First-principles data

Ba2SrNi3O9 [R-3c], temperature: 300; Boltzmann equation in r2SCAN+U+rVV10; Tr(κph)/3 at 300 K from the phonon Boltzmann equation at the r2SCAN+U level 1.86 W/(m·K); lattice thermal conductivity along the least conductive direction at 300 K (BTE, r2SCAN+U) 1.57 W/(m·K); κL,max/κL,min at 300 K from the r²SCAN+U phonon BTE 1.56; mean relative phonon linewidth at 300 K (BTE, r2SCAN+U) 3.79 %; relative contribution of phonon coherences to the lattice thermal conductivity at 300 K (BTE, r2SCAN+U) 25.19 %
CdMn7In16O32 [P-43m], temperature: 300, grain: 50; Boltzmann equation in r2SCAN+U (remark: without scattering by spins); Tr(κph)/3 at 300 K from the phonon Boltzmann equation at the r2SCAN+U level 15.64 W/(m·K); lattice thermal conductivity along the least conductive direction at 300 K (BTE, r2SCAN+U) 15.64 W/(m·K); κL,max/κL,min at 300 K from the r²SCAN+U phonon BTE 1.00; r2SCAN+U direction-averaged lattice thermal conductivity κL for 50 nm grains at 300 K 4.1 W/(m·K)
Mg3NiO4 [P4/mmm], temperature: 300, grain: 20; Boltzmann equation in r2SCAN+U (remark: without scattering by spins); Tr(κph)/3 at 300 K from the phonon Boltzmann equation at the r2SCAN+U level 32.96 W/(m·K); lattice thermal conductivity along the least conductive direction at 300 K (BTE, r2SCAN+U) 26.24 W/(m·K); κL,max/κL,min at 300 K from the r²SCAN+U phonon BTE 1.38; r2SCAN+U direction-averaged lattice thermal conductivity κL for 20 nm grains at 300 K 10.0 W/(m·K)
Cu3AuO2 [R-3m], temperature: 300; Boltzmann equation in r2SCAN+U; Tr(κph)/3 at 300 K from the phonon Boltzmann equation at the r2SCAN+U level 2.67 W/(m·K); lattice thermal conductivity along the least conductive direction at 300 K (BTE, r2SCAN+U) 2.02 W/(m·K); κL,max/κL,min at 300 K from the r²SCAN+U phonon BTE 1.48; mean relative phonon linewidth at 300 K (BTE, r2SCAN+U) 4.25 %; relative contribution of phonon coherences to the lattice thermal conductivity at 300 K (BTE, r2SCAN+U) 7.38 %
sodium cuprate(III) [C2/m], temperature: 300; Boltzmann equation in r2SCAN+U; Tr(κph)/3 at 300 K from the phonon Boltzmann equation at the r2SCAN+U level 19.05 W/(m·K); lattice thermal conductivity along the least conductive direction at 300 K (r2SCAN+U) 5.66 W/(m·K); κL,max/κL,min (r2SCAN+U, 300 K) 7.3; r2SCAN+U average phonon linewidth-to-frequency ratio at 300 K 1.8 %; relative contribution of phonon coherences to the lattice thermal conductivity at 300 K (BTE, r2SCAN+U) 1.17 %
AlWO4 [C2/m], temperature: 300, grain: 20; Boltzmann equation in r2SCAN+U; Tr(κph)/3 at 300 K from the phonon Boltzmann equation at the r2SCAN+U level 32.32 W/(m·K); lattice thermal conductivity along the least conductive direction at 300 K (BTE, r2SCAN+U) 18.60 W/(m·K); κL,max/κL,min at 300 K from the r²SCAN+U phonon BTE 2.39; mean relative phonon linewidth at 300 K (BTE, r2SCAN+U) 0.90 %; relative contribution of phonon coherences to the lattice thermal conductivity at 300 K (BTE, r2SCAN+U) 1.00 %; r2SCAN+U direction-averaged lattice thermal conductivity κL for 20 nm grains at 300 K 9.5 W/(m·K)
Co7Si6O12Cl14 [P-3], temperature: 300; Boltzmann equation in r2SCAN+U+rVV10 (remark: without scattering by spins); Tr(κph)/3 at 300 K from the phonon Boltzmann equation at the r2SCAN+U level 9.75 W/(m·K); lattice thermal conductivity along the least conductive direction at 300 K (BTE, r2SCAN+U) 0.60 W/(m·K); r2SCAN+U+vdW anisotropy of κ_lat at 300 K (max/min over directions) 24
Rb2NpO4 [I4/mmm], temperature: 300; Boltzmann equation in r2SCAN+U (remark: without scattering by spins); Tr(κph)/3 at 300 K from the phonon Boltzmann equation at the r2SCAN+U level 4.20 W/(m·K); lattice thermal conductivity along the least conductive direction at 300 K (r2SCAN+U) 1.85 W/(m·K); κL,max/κL,min (r2SCAN+U, 300 K) 2.9
TlCoAsO4 [P21], temperature: 300; Boltzmann equation in r2SCAN+U (remark: without scattering by spins); Tr(κph)/3 at 300 K from the phonon Boltzmann equation at the r2SCAN+U level 0.65 W/(m·K); lattice thermal conductivity along the least conductive direction at 300 K (BTE, r2SCAN+U) 0.51 W/(m·K); κL,max/κL,min at 300 K from the r²SCAN+U phonon BTE 1.57
delafossite CuRhO2, temperature: 300; Boltzmann equation in r2SCAN+U; Tr(κph)/3 at 300 K from the phonon Boltzmann equation at the r2SCAN+U level 73.42 W/(m·K); lattice thermal conductivity along the least conductive direction at 300 K (BTE, r2SCAN+U) 67.98 W/(m·K); κL,max/κL,min at 300 K from the r²SCAN+U phonon BTE 1.12; mean relative phonon linewidth at 300 K (BTE, r2SCAN+U) 0.73 %; relative contribution of phonon coherences to the lattice thermal conductivity at 300 K (BTE, r2SCAN+U) 0.10 %
Mg4MnO5 [I4/m], temperature: 300; Boltzmann equation in r2SCAN+U (remark: without scattering by spins); Tr(κph)/3 at 300 K from the phonon Boltzmann equation at the r2SCAN+U level 19.27 W/(m·K); lattice thermal conductivity along the least conductive direction at 300 K (r2SCAN+U) 18.8 W/(m·K); κL,max/κL,min at 300 K from the r²SCAN+U phonon BTE 1.04
Li2AgCu3O6 [C2/m], temperature: 300; Boltzmann equation in r2SCAN+U; Tr(κph)/3 at 300 K from the phonon Boltzmann equation at the r2SCAN+U level 9.56 W/(m·K); lattice thermal conductivity along the least conductive direction at 300 K (r2SCAN+U) 2.37 W/(m·K); κL,max/κL,min (r2SCAN+U, 300 K) 9.8; r2SCAN+U average phonon linewidth-to-frequency ratio at 300 K 3.9 %; relative contribution of phonon coherences to the lattice thermal conductivity at 300 K (BTE, r2SCAN+U) 4.00 %
Ni5O8 [R-3m], temperature: 300; Boltzmann equation in r2SCAN+U (remark: without scattering by spins); Tr(κph)/3 at 300 K from the phonon Boltzmann equation at the r2SCAN+U level 29.96 W/(m·K); lattice thermal conductivity along the least conductive direction at 300 K (r2SCAN+U) 12.68 W/(m·K); κL,max/κL,min (r2SCAN+U, 300 K) 3
SrCu2O4 [Ibam], temperature: 300; Boltzmann equation in r2SCAN+U; Tr(κph)/3 at 300 K from the phonon Boltzmann equation at the r2SCAN+U level 10.53 W/(m·K); lattice thermal conductivity along the least conductive direction at 300 K (BTE, r2SCAN+U) 4.28 W/(m·K); κL,max/κL,min at 300 K from the r²SCAN+U phonon BTE 5.21; r2SCAN+U average phonon linewidth-to-frequency ratio at 300 K 1.5 %; off-diagonal share of the phonon thermal conductivity at 300 K (Hubbard-corrected r2SCAN) 4 %
MoOF2 [Cmcm], temperature: 300; Boltzmann equation in r2SCAN+U+rVV10 (remark: without scattering by spins); Tr(κph)/3 at 300 K from the phonon Boltzmann equation at the r2SCAN+U level 6.75 W/(m·K); smallest principal value of the r2SCAN+U+vdW lattice thermal conductivity tensor at 300 K 1.94 W/(m·K); κL,max/κL,min at 300 K from the r²SCAN+U phonon BTE 4.92
MgTiTeO6 [P42nm], temperature: 300; Boltzmann equation in r2SCAN+U; Tr(κph)/3 at 300 K from the phonon Boltzmann equation at the r2SCAN+U level 14.38 W/(m·K); lattice thermal conductivity along the least conductive direction at 300 K (BTE, r2SCAN+U) 14.19 W/(m·K); κL,max/κL,min at 300 K from the r²SCAN+U phonon BTE 1.02; mean relative phonon linewidth at 300 K (BTE, r2SCAN+U) 1.28 %; relative contribution of phonon coherences to the lattice thermal conductivity at 300 K (BTE, r2SCAN+U) 3.21 %
W4O7 [Fd-3m], temperature: 300; Boltzmann equation in r2SCAN+U (remark: without scattering by spins); Tr(κph)/3 at 300 K from the phonon Boltzmann equation at the r2SCAN+U level 20.19 W/(m·K); lattice thermal conductivity along the least conductive direction at 300 K (BTE, r2SCAN+U) 20.19 W/(m·K); κL,max/κL,min at 300 K from the r²SCAN+U phonon BTE 1.00
NbV3O4(PO4)4 [I4], temperature: 300; Boltzmann equation in r2SCAN+U; Tr(κph)/3 at 300 K from the phonon Boltzmann equation at the r2SCAN+U level 6.65 W/(m·K); lattice thermal conductivity along the least conductive direction at 300 K (r2SCAN+U) 2.57 W/(m·K); κL,max/κL,min (r2SCAN+U, 300 K) 3.4; r2SCAN+U average phonon linewidth-to-frequency ratio at 300 K 1.5 %; relative contribution of phonon coherences to the lattice thermal conductivity at 300 K (BTE, r2SCAN+U) 8.12 %
ZnFeOF3 [P21/m], temperature: 300; Boltzmann equation in r2SCAN+U (remark: without scattering by spins); Tr(κph)/3 at 300 K from the phonon Boltzmann equation at the r2SCAN+U level 3.16 W/(m·K); lattice thermal conductivity along the least conductive direction at 300 K (r2SCAN+U) 1.97 W/(m·K); κL,max/κL,min (r2SCAN+U, 300 K) 2.7
CaV2O5 [Pmmn], temperature: 300; Boltzmann equation in r2SCAN+U (remark: without scattering by spins); Tr(κph)/3 at 300 K from the phonon Boltzmann equation at the r2SCAN+U level 6.36 W/(m·K); lattice thermal conductivity along the least conductive direction at 300 K (r2SCAN+U) 4.29 W/(m·K); κL,max/κL,min (r2SCAN+U, 300 K) 1.9
Nb2V4O9 [P-3c1], temperature: 300, grain: 50; Boltzmann equation in r2SCAN+U (remark: without scattering by spins); Tr(κph)/3 at 300 K from the phonon Boltzmann equation at the r2SCAN+U level 8.73 W/(m·K); lattice thermal conductivity along the least conductive direction at 300 K (BTE, r2SCAN+U) 8.25 W/(m·K); κL,max/κL,min at 300 K from the r²SCAN+U phonon BTE 1.09; r2SCAN+U direction-averaged lattice thermal conductivity κL for 50 nm grains at 300 K 4.2 W/(m·K)
Ni2In2O7 [Fd-3m], temperature: 300; Boltzmann equation in r2SCAN+U; Tr(κph)/3 at 300 K from the phonon Boltzmann equation at the r2SCAN+U level 7.56 W/(m·K); lattice thermal conductivity along the least conductive direction at 300 K (BTE, r2SCAN+U) 7.56 W/(m·K); κL,max/κL,min at 300 K from the r²SCAN+U phonon BTE 1.00; mean relative phonon linewidth at 300 K (BTE, r2SCAN+U) 2.07 %; relative contribution of phonon coherences to the lattice thermal conductivity at 300 K (BTE, r2SCAN+U) 9.67 %
Cu3Fe4AuO8 [R-3m], temperature: 300, grain: 50; Boltzmann equation in r2SCAN+U (remark: without scattering by spins); Tr(κph)/3 at 300 K from the phonon Boltzmann equation at the r2SCAN+U level 9.43 W/(m·K); lattice thermal conductivity along the least conductive direction at 300 K (BTE, r2SCAN+U) 7.90 W/(m·K); κL,max/κL,min at 300 K from the r²SCAN+U phonon BTE 1.58; r2SCAN+U direction-averaged lattice thermal conductivity κL for 50 nm grains at 300 K 4.7 W/(m·K)
BaCu3O4 [Cmmm], temperature: 300; Boltzmann equation in r2SCAN+U (remark: without scattering by spins); Tr(κph)/3 at 300 K from the phonon Boltzmann equation at the r2SCAN+U level 5.64 W/(m·K); lattice thermal conductivity along the least conductive direction at 300 K (r2SCAN+U) 2.98 W/(m·K); κL,max/κL,min (r2SCAN+U, 300 K) 2.4
MgNiO2 [R-3m], temperature: 300; Boltzmann equation in r2SCAN+U (remark: without scattering by spins); Tr(κph)/3 at 300 K from the phonon Boltzmann equation at the r2SCAN+U level 25.84 W/(m·K); lattice thermal conductivity along the least conductive direction at 300 K (r2SCAN+U) 22.7 W/(m·K); κL,max/κL,min at 300 K from the r²SCAN+U phonon BTE 1.21
2H-copper(I) aluminate [P63/mmc], temperature: 300, grain: 20; Boltzmann equation in r2SCAN+U; Tr(κph)/3 at 300 K from the phonon Boltzmann equation at the r2SCAN+U level 63.10 W/(m·K); lattice thermal conductivity along the least conductive direction at 300 K (BTE, r2SCAN+U) 54.93 W/(m·K); κL,max/κL,min at 300 K from the r²SCAN+U phonon BTE 1.45; mean relative phonon linewidth at 300 K (BTE, r2SCAN+U) 1.39 %; relative contribution of phonon coherences to the lattice thermal conductivity at 300 K (BTE, r2SCAN+U) 0.42 %; r2SCAN+U direction-averaged lattice thermal conductivity κL for 20 nm grains at 300 K 16.5 W/(m·K) [experiment: CuAlO2 (delafossite, R-3m): thermal conductivity 3.5 W/(m K) (298 K)]
Na2NiO2 [Immm], temperature: 300; Boltzmann equation in r2SCAN+U; Tr(κph)/3 at 300 K from the phonon Boltzmann equation at the r2SCAN+U level 22.81 W/(m·K); lattice thermal conductivity along the least conductive direction at 300 K (r2SCAN+U) 9.55 W/(m·K); κL,max/κL,min (r2SCAN+U, 300 K) 5; r2SCAN+U average phonon linewidth-to-frequency ratio at 300 K 1.5 %; relative contribution of phonon coherences to the lattice thermal conductivity at 300 K (BTE, r2SCAN+U) 1.09 %
Mg2FeGaAl2O8 [Imm2], temperature: 300; Boltzmann equation in r2SCAN+U (remark: without scattering by spins); Tr(κph)/3 at 300 K from the phonon Boltzmann equation at the r2SCAN+U level 33.90 W/(m·K); lattice thermal conductivity along the least conductive direction at 300 K (r2SCAN+U) 32.9 W/(m·K); κL,max/κL,min at 300 K from the r²SCAN+U phonon BTE 1.09
CsCoMn2O6 [C2/m], temperature: 300; Boltzmann equation in r2SCAN+U (remark: without scattering by spins); Tr(κph)/3 at 300 K from the phonon Boltzmann equation at the r2SCAN+U level 28.27 W/(m·K); lattice thermal conductivity along the least conductive direction at 300 K (r2SCAN+U) 1.59 W/(m·K); κL,max/κL,min (r2SCAN+U, 300 K) 26.9
TiV2O7 [P-1], temperature: 300; Boltzmann equation in r2SCAN+U; Tr(κph)/3 at 300 K from the phonon Boltzmann equation at the r2SCAN+U level 1.71 W/(m·K); lattice thermal conductivity along the least conductive direction at 300 K (BTE, r2SCAN+U) 1.28 W/(m·K); κL,max/κL,min at 300 K from the r²SCAN+U phonon BTE 1.66; r2SCAN+U average phonon linewidth-to-frequency ratio at 300 K 5.1 %; off-diagonal share of the phonon thermal conductivity at 300 K (Hubbard-corrected r2SCAN) 35 %
molybdenum tetrafluoride [Fdd2], temperature: 300; Boltzmann equation in r2SCAN+U (remark: without scattering by spins); Tr(κph)/3 at 300 K from the phonon Boltzmann equation at the r2SCAN+U level 2.27 W/(m·K); lattice thermal conductivity along the least conductive direction at 300 K (r2SCAN+U) 1.47 W/(m·K); κL,max/κL,min (r2SCAN+U, 300 K) 2
CdNiPtO4 [P4122], temperature: 300, grain: 50; Boltzmann equation in r2SCAN+U (remark: without scattering by spins); Tr(κph)/3 at 300 K from the phonon Boltzmann equation at the r2SCAN+U level 13.92 W/(m·K); lattice thermal conductivity along the least conductive direction at 300 K (BTE, r2SCAN+U) 13.11 W/(m·K); κL,max/κL,min at 300 K from the r²SCAN+U phonon BTE 1.19; r2SCAN+U direction-averaged lattice thermal conductivity κL for 50 nm grains at 300 K 4.5 W/(m·K)